Relaxed structures from a DFT study of the aqueous cleavage of the Ge-Ge bond of GeH2(GeH3)-GeH3 (a cluster model of germanium) by OH⁻; 2 further explicit waters

They can include metastable forms and fragments. Learned potentials proposed many of the starting structures.

The reactants' complex (3 Ge, 13 H and 3 O atoms, charge -1, singlet), relaxed in B3LYP-D4 in a continuum of water:
19
pbc="F F F"
Ge -0.692 -1.567 -1.006
Ge -0.894 -0.62 1.229
Ge -2.493 1.216 1.231
O 3.093 -1.078 0.557
O 2.532 0.366 -1.501
O 0.992 2.291 -0.73
H -0.546 -0.454 -2.062
H 0.515 -2.519 -1.124
H -1.97 -2.369 -1.337
H 0.473 -0.112 1.738
H -1.365 -1.719 2.209
H -2.601 1.88 2.62
H -3.894 0.709 0.829
H -2.067 2.296 0.214
H 2.303 -1.039 1.115
H 2.06 -0.172 -2.152
H 2.85 -0.516 -0.271
H 1.572 1.503 -1.044
H 0.131 1.904 -0.514

The products' complex (3 Ge, 13 H and 3 O atoms, charge -1, singlet), relaxed in B3LYP-D4 in a continuum of water:
19
pbc="F F F"
Ge -2.36 0.133 1.254
Ge -1.257 -1.617 -0.054
Ge 2.116 1.132 0.96
O -0.477 -0.952 -1.497
O -0.705 1.61 -1.788
O 1.978 -1.656 -1.926
H -3.029 -0.449 2.522
H -1.379 1.231 1.717
H -3.473 0.83 0.436
H -0.212 -2.35 0.837
H -2.326 -2.677 -0.459
H 3.083 1.536 2.089
H 1.376 -0.155 1.349
H 2.919 0.902 -0.333
H 1.102 2.267 0.734
H -0.612 0.603 -1.65
H -0.276 2.004 -1.015
H 1.014 -1.378 -1.733
H 2.517 -1.014 -1.443

An intermediate (3 Ge, 13 H and 3 O atoms, charge -1, singlet), relaxed in B3LYP-D4 in a continuum of water:
19
pbc="F F F"
Ge 1.299 -0.791 1.823
Ge 1.026 -1.829 -0.364
Ge -2.617 0.009 0.225
O 0.244 -0.625 -1.514
O -0.233 2.608 0.081
O 1.711 1.642 -1.72
H 2.175 -1.691 2.719
H -0.067 -0.592 2.505
H 1.99 0.577 1.669
H 2.358 -2.138 -1.072
H 0.126 -3.082 -0.344
H -3.027 0.626 1.642
H -2.744 -1.512 0.701
H -4.089 0.088 -0.395
H -0.594 -0.286 -1.104
H -0.852 1.846 0.04
H 0.478 2.36 -0.551
H 1.206 0.786 -1.727
H 1.611 2.002 -2.613
